Calculated properties

We ran B2GP-PLYP-D3(BJ)//ωB97X-D3(BJ) on the gas-phase dissociative electron attachment e⁻ + SnCl4(NMe3) → SnCl3(NMe3)⁻ (as loosely held pieces) + Cl (remark: not checked against measurements) and found that its thermochemical reaction threshold ΔE(0 K) is 0.02 eV.

We ran PBE0-D3(BJ)//ωB97X-D3(BJ) on gaseous CH3CF3 (name: 1,1,1-trifluoroethane) and found that its IE_v is 13.47 eV and its ionization energy (adiabatic) is 12.13 eV.

When an In atom (bonded to 5 O; 3.51 Å from the defect) at an O vacancy holding one H (charge +1; as H on metal; the missing O was bonded to 2 In and 1 Zn; nearest metals In at 2.0 Å, Zn at 2.1 Å, In at 2.1 Å, Ga at 3.5 Å and In at 3.5 Å) in amorphous multicomponent oxide with In, Ga and Zn cations in a mole ratio of 4:2:3 is calculated with LAK on r2SCAN geometries (remark: such values missed their lab check, which had only other elements; a learned potential made the glass), the ¹¹⁵In NMR quadrupolar coupling parameter C_Q is 275 MHz.

When the gas-phase ion-pair dissociation e⁻ + CoF(OH) → Co(OH)⁺ + F⁻ + e⁻ is calculated with B2GP-PLYP-D3(BJ)//ωB97X-D3(BJ) (remark: not checked against measurements; an electronic state is unsure), the thermochemical reaction threshold ΔE(0 K) is 9.99 eV.

When MoO2Cl adsorbed on Mo(110) with an Si precoverage of 16.9 nm⁻² (1.12 nm² cell) is calculated with rev-vdW-DF2, the minimum bond length from adsorbed-species molybdenum to surface silicon is 2.52 Å, the minimum bond length from adsorbed-species oxygen to surface silicon is 1.72 Å, the d_Mo–Cl of the adsorbed species is 2.30 Å and the d_Mo–O of the adsorbed species is 1.87 Å.

We ran ωB97M-V//ωB97X-D3(BJ) on the dissociative attachment process e + NFBr → Br + NF⁻ in the gas phase (remark: not checked against measurements) and found that its thermochemical reaction threshold ΔE(0 K) is 1.16 eV.

When the etch step (*Si)SiCl3 + Cl(g) → *Si• + SiCl4(g) (Cl• breaking the last Si-Si back bond; once the site has reacted with 2 Cl2) on Si(100)-(2×1):Cl with one Cl on each dimer atom (1.18 nm² cell) is calculated with RPBE//r2SCAN+rVV10 (remark: r2SCAN+rVV10 missed its lab check on barriers; includes the strain of a crowded layer; semilocal DFT tends to lower or remove radicals' barriers; without the halogen atom's spin-orbit coupling), the transition state energy with respect to the separated reactants is 0.33 eV.

When MoOCl2(a) → MoCl2(a) + O(a) on the Si-terminated (110) face of Mo3Si is calculated with harmonic transition-state theory on RPBE//rev-vdW-DF2, the lg(k_fwd/s⁻¹) at 200 °C is 8.6, the lg(k_fwd/s⁻¹) at 300 °C is 9.3, the lg(k_fwd/s⁻¹) at 400 °C is 9.8 and the log10 of the reverse rate constant in s⁻¹ at 300 °C, per site at unit coverages is 10.4.

When As on Se's site in Zn4SeS3 (P-43m) (an ordered alloy, with the pure elements as reservoirs) is calculated with r2SCAN with HSE06 band edges (remark: not checked against measurements), the formation energy with the Fermi level at midgap is 1.93 eV and the stable charge state q at midgap EF is -1 e.

We ran RPBE on r2SCAN geometries on vacancy-mediated migration of Li in copper dialuminide (I4/mcm) (on Al's site, paired with a vacancy of Al) (remark: the same calculation in r2SCAN missed its lab check; an upper bound) and found that its Ea for diffusion at constant cv is 0.45 eV.

When the gas-phase ligand exchange WCl5 + SiH2I2 → WCl4I + SiH2ClI is calculated with ωB97X-D3(BJ), the length of the newly formed W–I bond in the first product is 2.55 Å, the W-I Mayer BO (bond formed, product 1) is 1.29, the Hirshfeld partial charge on the W atom of the first product is 0.45 e, the Si-Cl distance (new bond, second product) is 2.04 Å, the Si–Cl Mayer bond order in the second product (new bond) is 1.18 and the Hirshfeld atomic charge of Si in the second reaction product is 0.30 e.

We ran rev-vdW-DF2 on CH3C(CH2)CH3(a) → CH3C(CH2)CH2(a) + H(a) on the Al-terminated (100) face of RuAl and found that its transition-state C–H bond length for the bond being broken is 1.70 Å, its absolute value of the transition-state imaginary frequency, frozen slab is 698 1/cm, its Bader charge on the adsorbate in the transition state (net) is -1.50 e and its ΔZPE‡ (forward) is -0.13 eV.

We ran optB88-vdW//rev-vdW-DF2 on SiClF* dissociation to SiCl* + F* on Si-terminated IrSi(011) (cell axes ordered b < a < c) (remark: the same calculation in rev-vdW-DF2 missed its lab check) and found that its energy barrier for the surface reaction from the adsorbed initial state is 0.41 eV.

When the reaction [C6H13S]* + Hf(NMe2)4 → NMe2* + [C6H13S]Hf(NMe2)3 (Hf(NMe2)4 = tetrakis(dimethylamido)hafnium) at a full inhibitor layer of hexanethiol (bound by HexSH + OH* → C6H13S* + H2O; 4.2 per nm²), less one molecule per cell, on a-HfO2 (6.7 OH/nm²) (1.19 nm² cell) is calculated with rev-vdW-DF2//r2SCAN+rVV10 (remark: not checked against measurements; from a constrained structure, not a true saddle; one patch of a glass that a learned potential made; the constraint may raise the top), the ETS relative to the separated reactants is 0.77 eV and the barrier height measured from the adsorbed state is 1.46 eV.

When Ta (Im-3m) (r2SCAN structure) is calculated with r2SCAN+SOC + Boltzmann transport with a constant relaxation time (remark: the same calculation in r2SCAN missed its lab check on Hall coefficients for a constant mean free path), the ordinary RH (295 K, B → 0) is 0.756 ×10⁻¹⁰ m³/C.

When the gas-phase silylation Ta((CH3)3CN)(N(CH3)2)3 + Si2H6 → Ta((CH3)3CN)(N(CH3)2)2(SiH3) + SiH3N(CH3)2 is calculated with ωB97M-V//ωB97X-D3(BJ) (remark: not checked against measurements), the heat of reaction ΔH at 298 K is 27.4 kJ/mol, the molar Gibbs energy change on reaction at 100 °C and a pressure of 1 bar is 11.7 kJ/mol, the molar Gibbs energy change on reaction at 200 °C and a pressure of 1 bar is 7.8 kJ/mol, the molar Gibbs energy change on reaction at 300 °C and a pressure of 1 bar is 4.1 kJ/mol and the molar Gibbs energy change on reaction at 400 °C and a pressure of 1 bar is 0.4 kJ/mol.

We ran LAK + Boltzmann transport on bcc W(100) roughened by 0.25 monolayer of its own atoms on random lattice sites (mean of 2 samples, 161 Å² surface cell) (remark: the same calculation in r2SCAN missed its lab check; the bare face reconstructs in this cell) and found that its fraction of drift momentum lost in surface scattering, 1 - p (0 if specular) is 0.862 and its dρ/d(1/t) per surface in the thick-film limit is 19.77 μΩ cm nm.

We ran DFT-PBEsol on SrTiO3 in its perovskite form ((110) film clamped to the lattice of SrIrO3, space group Cc, pseudocubic axes a ≤ b) (remark: the same calculation in PBEsol on the r2SCAN+rVV10 structure missed its lab check) and found that its ion-clamped dielectric constant in the a direction is 6.12, its clamped-ion permittivity along the b axis is 6.11 and its clamped-ion dielectric constant in the c direction is 5.88.

When the gas-phase ion-pair formation e⁻ + 2-C4F6 → CF3CCCF2⁺ + F⁻ + e⁻ (parent molecule: hexafluoro-2-butyne) is calculated with PBE0-D3(BJ)//ωB97X-D3(BJ) (remark: not checked against measurements), the thermochemical reaction threshold ΔE(0 K) is 10.14 eV.

We ran r2SCAN+rVV10 on the reaction B-C + HF → B-F + H-C of one molecule with one B-C bond in amorphous SiBCN (hydrogen content 8 at.%, cell composition Si28B24N54C8H10) (at one 1.61 Å bond picked as typical, with the attacked B bonded to 2 N and 1 C, and the leaving C to 1 B and 3 Si at angles of 102°, 110° and 132° to the bond, before the molecule comes) (remark: the glass is a bond-switching model) and found that its net atomic charge on the attacked B (Bader) is 2.17 e and its net atomic charge of the leaving C from Bader analysis is -2.74 e.

When adsorbed SiBr2Cl on Si–Ti-terminated C54-TiSi2(131) (lattice constants ordered a < b < c) is calculated with optB88-vdW//rev-vdW-DF2 (remark: the same calculation in rev-vdW-DF2 missed its lab check), the ΔEf [HCl(g)/SiH4(g)/HBr(g)/H2(g) reference] is -4.77 eV.

We ran DFT (r2SCAN) on polar orthorhombic (Pca21) ZrO2 with Ce on 6.25% of the cation sites ((001) film at +1% biaxial strain, one quasi-random Zr30Ce2O64 cell, single domain, axis 1 the long one and 3 along the polarization as counted from fluorite) (remark: not checked against measurements) and found that its effective piezoelectric coefficient d33,f of a clamped film along the film normal is -5.34 pm/V.

We ran transition-state theory on ωB97M-V//r2SCAN+rVV10 on the reaction O-H* + butanal → O-(butanal·H)* on amorphous MoO3 with an OH density of 4.1 nm⁻², as a model of native Mo oxide (1.46 nm² cell, gas at 10 Pa) (remark: r2SCAN+rVV10 missed its lab check on sticking probabilities; an upper limit; from a constrained structure, not a true saddle; one patch of a glass that a learned potential made; with estimated vibrations) and found that its Arrhenius activation energy at 250 °C, relative to the adsorbed state is 0.77 eV, its log10[k(250 °C)/s⁻¹] for the adsorbed precursor state reacting is 4.4, its log10 of the rate constant of the reverse reaction in s⁻¹ at 250 °C is 5.3 and its log10(r_fwd / s⁻¹) per site at 250 °C, reverse reaction neglected is -0.4.

We ran PBEsol ΔSCF on r2SCAN+rVV10 geometries on a surface Al atom (bonded to 9 Al, and to C of the adsorbate; level with the adsorbate-free surface's top heavy atom) beside the adsorbed product of the step Ru(dmbd)(CO)3 → Ru(dmbd)(CO)2* + CO* (dmbd = 2,3-dimethylbutadiene) on bare Al(111) surface (coverage 0.91 per nm²) (remark: its lab check passed, but had no case like this; the product may have lower forms) and found that its BE(Al 2p3/2) relative to the Fermi edge with single-line experimental calibration is 72.90 eV and its Al 2p3/2 BE shift from the substrate signal is 0.26 eV.

When a Zn atom (bonded to 4 O; 3.62 Å from the defect) at interstitial H (charge +1; as a hydroxyl; nearest metals In at 2.4 Å, In at 2.7 Å, In at 2.8 Å, In at 2.9 Å and In at 3.3 Å) in amorphous In-Zn oxide (In:Zn = 2:1) is calculated with DFT (r2SCAN) (remark: not checked against measurements; a learned potential made the glass; without the cell's charged background, about 0.2 eV higher per unit of positive charge; with the core hole its sign may differ), the initial-state Zn 1s core-level binding energy shift relative to the Zn average in the defect-free film is -0.08 eV and the Zn 1s BE shift (initial state only, same atom, defective minus pristine) is 0.13 eV.

When a Ti_i center in B1 magnesium oxide is calculated with hybrid DFT (HSE06) (remark: a lower state may be missing; the guest may have taken a host atom's site; less sure for a partly filled d or f shell; the host's gap may be too narrow; this method missed its lab check), the transition level ε(3+/4+) measured from the VBM is 1.83 eV and the transition level ε(3+/4+) measured down from the CBM is 4.71 eV.

We ran optB88-vdW//rev-vdW-DF2 on Ru(EtCp)(dmpd) adsorbed on Ru(0001) (dmpd: 2,4-dimethylpentadienyl) (remark: the same calculation in rev-vdW-DF2 missed its lab check on binding energies; an adsorbed state has a lower form, perhaps behind a barrier) and found that its ΔG_ads (harmonic approximation, 200 °C, 10 Pa) is -0.23 eV, its ΔG_ads (harmonic approximation, 300 °C, 10 Pa) is 0.05 eV and its ΔG_ads (harmonic approximation, 400 °C, 10 Pa) is 0.31 eV.

We ran PBEsol ΔSCF on r2SCAN geometries on a Ta_Zn center in wurtzite zinc oxide (charge +3, atom: O with 1 Ta at 1.90 Å and 3 Zn at 2.08 to 2.21 Å, 1.9 Å from the defect) (remark: such values missed their lab check) and found that its O 1s core-level shift (CLS) referenced to the ideal bulk crystal is 2.02 eV.

We ran ωB97M-V/C-PCM//B3LYP-D4 on the aqueous cleavage of the Si-Cl bond of Si(OSiH3)2(OH)-Cl (a cluster model of SiO2 with leftover Cl) by HF2⁻ (3 further explicit waters, etchant at 1 mol/L, direct path with no adduct) (remark: this method missed its lab check; the change with temperature is unreliable) and found that its decadic logarithm of the Eyring–Polanyi rate per bond in s⁻¹ at 80 °C with etchant at 1 mol dm⁻³ is 6.0.

We ran DFT (r2SCAN) on an In atom (bonded to 6 O; 2.57 Å from the defect) at interstitial H (charge -1; as a hydroxyl; nearest metals Ga at 2.5 Å, In at 2.6 Å, Ga at 2.7 Å, Ga at 3.0 Å and Ga at 3.1 Å) in amorphous ternary oxide containing indium and gallium in a mole ratio of 1 to 5 (remark: such values missed their lab check, which had only other elements; a learned potential made the glass; metals trap two of the electrons, and in HSE06 such forms are almost never as stable as charge +1) and found that its ¹¹⁵In NMR quadrupolar coupling parameter C_Q is 55 MHz and its ηQ is 0.55.

We ran optB88-vdW//rev-vdW-DF2 on the (110) surface of Rh2Si (Pnma) (outer planes as cut: Si/Rh/Rh/Rh at depths of 0.0/0.2/0.6/0.8 Å, axes: 5.5 × 3.9 × 7.4 Å) (remark: not checked against measurements) and found that its γ_surf is 2.16 J/m2.

We ran RPBE//rev-vdW-DF2 on Ti(NH)Cl2(ads) → TiNCl2(ads) + H(ads) on TiN(100) with mixed N/Ti termination and found that its energy barrier for the surface reaction from the adsorbed initial state is 1.30 eV.